1. Sc6TeO12 (space group R-3), (10-11) surface, 11.8 Å film: hybrid DFT (HSE06) surface energy per unit area 1.45 J m-2
2. MgCd2S3, (10-10) film, about 10 Å thick ({211} on the underlying cubic axes), with Mn for the outermost Cd: DFT (LDA) maximum spin magnetic moment on a single atom 4.033 μB